First-principles data

Q: What does HSE06 (relaxed in HSE06) give for interstitial O in amorphous In-Zn oxide (In:Zn = 1:5) (at a site where it rests at charge 0 as a peroxide ion, with O bonded to In at 2.13 Å, In at 2.44 Å, and O bonded to Zn at 1.97 Å, Zn at 2.07 Å, In at 2.22 Å, Fermi level at the conduction band minimum, against ½O2) (remark: a learned potential made the glass; not checked against measurements, and a related check on crystals missed; one site in one model)?
A: The E_form, charge state 0 is 0.84 eV and the E_form, charge state -2 is -1.14 eV.